perovskite CaTiO3 with 4 Ca replaced by Na and 4 Ti by Ta in a supercell of 8 formula units, one SQS supercell, lattice and ions fully relaxed / GGA-PBEsol (remark: not checked against measurements; the perovskite cell's tilts and polarity may come from its cation order) / energy relative to 0.5 perovskite CaTiO3 + 0.5 perovskite NaTaO3 56.1 meV per formula unit